Formula & Symmetry & Theory & Remark & Mixing energy relative to PtNiAgAl$_{3}$ and PtNiIrAl$_{3}$ in the P4mm structure [meV/atom] \\
\hline
Pt2Ni2AgIrAl6 & I4mm & r²SCAN & doubtful: the cell and its end members may not have kept one structure & 16.72 \\